Q: What does DFT-HSE06 give for Mg on In's site next to P on In's site in zinc-blende InP [F-43m] (in its lowest form at each charge)?
A: The transition level above valence band (+1/0) is 1.22 eV, the pressure coefficient of the transition level's height above the valence band (+1/0) is 24 meV/GPa and the pressure coefficient of the transition level's depth below the conduction band (+1/0) is 64 meV/GPa.

Q: What does r2SCAN+rVV10 give for substitutional OH2 on the Se site in a freestanding 2H-WSe2 monolayer (remark: such values missed their lab check)?
A: The transition level above valence band (+2/+1) is 0.04 eV, the transition level below conduction band (+2/+1) is 1.66 eV and the transition level relative to the vacuum level (+2/+1) is -5.30 eV.

Task: estimate the PBEsol on r2SCAN geometries result for an extra Mo atom in densified amorphous SiO2 (mean over cells' lowest sites) (remark: not checked against measurements; the glass is a bond-switching model).
Answer: transition level above valence band (+3/+2) 1.25 eV

Q: What does DD-RSH-CAM give for a Pt substitutional on Pb (PtPb) in Pb2ZrTiO6 [R3m] (3a site, CN = 9 (O), d_avg = 2.77 Å) (remark: spin-orbit coupling matters here, and is left out; less sure for a partly filled d or f shell)?
A: The transition level above valence band (+4/+2) is 0.37 eV, the transition level below conduction band (+4/+2) is 4.04 eV, the transition level above valence band (+2/0) is 1.12 eV and the transition level below conduction band (+2/0) is 3.29 eV.

Task: estimate the DD-RSH-CAM result for Ca on In's site in In3AlAs4 [P-43m] (an ordered alloy) (remark: spin-orbit coupling matters here, and is left out; may be too deep; this method missed its lab check).
Answer: transition level above valence band (0/-1) 0.08 eV and transition level below conduction band (0/-1) 1.07 eV

Q: What does DFT-HSE06 give for the P-vacancy pair (PSi–VSi) in α-quartz SiO2 (N↑ − N↓ equivalent to 1 μB at q = 0 and 0 μB at q = -1, higher-lying local minimum at q = 0)?
A: The transition level above valence band (0/-1) is 2.07 eV and the transition level below conduction band (0/-1) is 5.75 eV.

Task: estimate the r2SCAN+rVV10 result for Re_In in free-standing monolayer InSe (remark: such values missed their lab check).
Answer: transition level above valence band (+2/+1) -0.26 eV, transition level below conduction band (+2/+1) 2.33 eV, transition level relative to the vacuum level (+2/+1) -6.53 eV, transition level above valence band (+1/0) 0.67 eV, transition level below conduction band (+1/0) 1.40 eV and transition level relative to the vacuum level (+1/0) -5.60 eV

Task: estimate the r2SCAN with HSE06 band edges result for an interstitial Pt atom (Pt_i) in ordered Mg0.5Zn0.5O [Pmc21] (ordered alloy) (remark: a lower state may be missing; spin-orbit coupling matters here, and is left out; less sure for a partly filled d or f shell; the host's gap may be too narrow).
Answer: transition level above valence band (+2/+1) 1.37 eV, transition level below conduction band (+2/+1) 2.50 eV, transition level above valence band (+1/0) 1.97 eV and transition level below conduction band (+1/0) 1.90 eV